Calculated properties

Task: estimate the PBE+D3(BJ) result for the (010) facet of gallium aluminum phosphide Ga2AlP3 in Imm2 (17.5 Å film).
Answer: ionization energy 5.48 eV

Q: What does DFT (LDA) give for the (11-20) facet of scandium indium aluminum nitride Sc2InAlN4 in R-3m (4.7 Å film)?
A: The E_vac − E_CBM is 3.50 eV.

Task: estimate the HSE06@PBE result for the (001) facet of ZrS2 (zirconium(IV) sulfide) in P21/c (9.3 Å film).
Answer: E_vac − E_CBM 3.80 eV

Task: estimate the DFT-PBEsol result for the (001) facet of Ta-W compound TaW2 in Fmmm (20.2 Å film).
Answer: E_vac − EF 4.89 eV

Q: What does PBE+D3(BJ) give for a sheet of 3R-MoSe2 in R3m (3 layers) (remark: doubtful)?
A: The ionization energy is 4.85 eV.

Task: estimate the PET-OMAD-S (machine-learned potential) result for S_Se in SnGe2SeTe2 in P3m1 (1 in 4).
Answer: substitution energy 0.02 eV

Task: estimate the DFT-PBEsol result for neutral Vac_Cs in NaCl-type cesium fluoride (32-atom cell).
Answer: average nearest-neighbor outward relaxation at the defect site 0.182 Å and displacement d_max of the most displaced host atom 0.183 Å

Q: What does DFT (LDA) give for the niobium tungsten oxide NbW3O8 in C222?
A: The ρ is 9.989 g/cm³, the average nearest-neighbor distance ⟨dNN⟩ is 1.969 Å, the a is 5.585 Å, the length of lattice vector b is 8.231 Å, the cell length c is 5.587 Å and the mean interatomic distance between niobium and its 6 nearest neighbouring atoms is 2.034 Å.

Task: estimate the DFT-PBEsol result for CsRbSnI2Br4 in I-4m2.
Answer: volume per atom 37.2 Å^3/atom

Task: estimate the DFT-PBEsol result for a thin (001)-oriented layer of Ag-Cu-Sn compound AgCuSn (about 13 Å thick, with Sb for the outermost Sn) (remark: doubtful).
Answer: density of states N(E) averaged over approximately EF ± 0.2 eV 0.360 states/eV per atom

Task: estimate the DFT (LDA) result for the (10-10) surface of Sc2AlN3 in P-3m1 (13.4 Å film) (remark: doubtful: it includes the strain energy of another functional's geometry).
Answer: surface formation energy 3.35 J/m2

Task: estimate the DFT-PBEsol result for ordered Si0.5Ge0.5O2 in Pnc2.
Answer: volume per atom 8.5 Å^3/atom

Q: What does PBE0@PBE give for K3Cl2Br in Immm?
A: The computed Eg^dir is 6.559 eV.

Task: estimate the DFT (LDA) result for HfTiCSi(010) in Pmc21 (14.4 Å film) (remark: doubtful: it includes the strain energy of another functional's geometry).
Answer: surface formation energy 2.40 J/m2

Q: What does DFT-PBEsol give for InBN2 in P3m1?
A: The computed Eg is 0.80 eV.

Q: What does DFT-PBEsol give for ordered Ta0.25Nb0.75(110) in Fm-3m (4.6 Å film)?
A: The average nearest-neighbor distance ⟨dNN⟩ is 2.683 Å, the height difference between the highest and lowest nuclei in the film is 2.190 Å and the min. internuclear distance is 2.681 Å.